Simulation summary

Calculations on the (101) surface of Hf3Ge (space group P42/n) with r2SCAN yield a work function of 3.7 eV.

Calculations on the (012) facet of LiYAlB6 (space group Pmma, orthorhombic) with r2SCAN yield a work function of 3.5 eV.

With r2SCAN, we obtain for the (001) facet of Sc4NbP5 (space group I4/mmm, tetragonal) a work function of 4.2 eV.

Calculations on the (101) surface of CaY3O2N2 (space group C2/m) with r2SCAN yield a work function of 2.4 eV.

Calculations on the (021) facet of NbGe2 (space group Cmcm, orthorhombic) with r2SCAN yield a work function of 4.6 eV.

Calculations on the (0001) surface of CaBeSi (space group P63/mmc) with r2SCAN yield a work function of 1.7 eV.

Calculations on the (10-13) facet of Zr2TaB6 (space group P6/mmm, hexagonal) with r2SCAN yield a work function of 4.2 eV.

Calculations on the (10-14) facet of HfNbN2 (space group R-3m, rhombohedral) with r2SCAN yield a work function of 2.3 eV.

Calculations on the (102) surface of ZrTaB4 (space group Immm) with r2SCAN yield a work function of 3.9 eV.

With r2SCAN, we obtain for the (221) facet of AgCd3 (space group Pm-3m, cubic) a work function of 4.1 eV.

With r2SCAN+rVV10, we obtain for the (11-20) facet of ZrTaAsS (space group P3m1, trigonal) a work function of 3.9 eV.

Calculations on the (11-23) facet of Y3O (space group R-3c, rhombohedral) with r2SCAN yield a work function of 3.2 eV.

With r2SCAN, we obtain for the (02-21) facet of L11 PtAg (space group R-3m, rhombohedral) a work function of 4.8 eV.

Calculations on the (411) facet of Tc5BeSi2 (space group I4/mcm, tetragonal) with r2SCAN yield a work function of 4.6 eV.

Calculations on the (201) facet of Zr6N5 (space group C2/m, monoclinic) with r2SCAN yield a work function of 2.5 eV.

With r2SCAN, we obtain for the (151) facet of Sc2TiB5 (space group Cmcm, orthorhombic) a work function of 3.9 eV.